Computed values

interstitial O near the a-SiO2/a-InGaZnO4 interface in structure model 2, 6.3 Å into the amorphous InGaZnO4 from interface 2, bonded to 1 Ga + 1 In + 1 Zn at charge +2, bonded to 1 Ga + 1 In + 1 Zn at charge -2, Fermi level at the VBM of amorphous InGaZnO4, against O2 molecules
functional: HSE06
remark: one site in one model; not checked against measurements
formation energy (charge +2): -0.80 eV
formation energy (charge +1): 0.05 eV